Calculated properties

formula	symmetry	functional	result
MgMn2B2	I4/mmm	GGA-PBEsol	bulk modulus 211 GPa
intermetallic CoRuAl	I4mm	LDA (VWN)	density of states within about 0.2 eV of the Fermi level 1.034 states/eV per atom; mean Fermi velocity 2.379 10⁵ m/s; spin polarisation near the Fermi level -9.28 %; largest spin moment on one atom 1.287 μB